LAK on r²SCAN geometries predicts that a Ga atom (neighbours O at 1.85, 1.91, 1.92, 1.93 and 2.11 Å; nearest metal Ga at 2.82 Å; 4.23 Å from the defect) at an O vacancy (charge +1; the missing O was bonded to 1 In and 2 Ga; nearest metals In at 2.1 Å, Ga at 2.2 Å, Ga at 2.4 Å, Ga at 2.8 Å and Ga at 2.8 Å) in amorphous oxide of In and Ga in the atomic ratio 1:5 (remark: not checked against measurements; a learned potential made the glass; the isotropic part lacks core polarization; this form is never the stable one in HSE06) has a ⁶⁹Ga isotropic hyperfine coupling constant of 42.7 MHz, a smallest-magnitude ⁶⁹Ga A-tensor principal value of 41.1 MHz, a ⁶⁹Ga hyperfine tensor eigenvalue of second-largest magnitude of 41.3 MHz and a largest-magnitude ⁶⁹Ga A-tensor principal component of 45.5 MHz.

r²SCAN predicts that a Ga atom (neighbours O at 1.86, 1.89 and 1.95 Å; nearest metal Ga at 3.07 Å; 1.87 Å from the defect) with the most spin in its sphere at an O vacancy (charge +1; the missing O was bonded to 3 Ga; nearest metals Ga at 1.9 Å, Ga at 2.1 Å, Ga at 2.9 Å, Ga at 3.0 Å and Zn at 3.5 Å) in amorphous Ga-Zn oxide (Ga:Zn = 5:1) (remark: not checked against measurements; a learned potential made the glass; this method's Ga and In couplings were 30 to 70% too small in two measured radicals; the isotropic part lacks core polarization; this form is never the stable one in HSE06) has a ⁶⁹Ga isotropic hyperfine coupling constant of 2643 MHz, a smallest-magnitude ⁶⁹Ga A-tensor principal value of 2574 MHz, a ⁶⁹Ga hyperfine tensor eigenvalue of second-largest magnitude of 2575 MHz and a largest-magnitude ⁶⁹Ga A-tensor principal component of 2779 MHz.

LAK on r²SCAN geometries gives a Ga atom (neighbours O at 1.88, 1.92, 1.98, 2.03 and 2.04 Å; nearest metal Zn at 3.06 Å; 5.62 Å from the defect) at an O vacancy with one H 2.5 Å away (charge 0; as H on metal; the missing O was bonded to 2 In and 2 Zn; the metals nearest to the vacant site are In at 2.3 Å, Zn at 2.4 Å, Zn at 2.4 Å, In at 2.8 Å and Zn at 2.9 Å) in InGaZnO4 in the amorphous state (remark: not checked against measurements; a learned potential made the glass; it may ionize in a larger cell; the isotropic part lacks core polarization; this form is never the stable one in HSE06) a ⁶⁹Ga isotropic hyperfine coupling constant of 164 MHz, a smallest-magnitude ⁶⁹Ga A-tensor principal value of 161 MHz, a ⁶⁹Ga hyperfine tensor eigenvalue of second-largest magnitude of 161 MHz and a largest-magnitude ⁶⁹Ga A-tensor principal component of 170 MHz.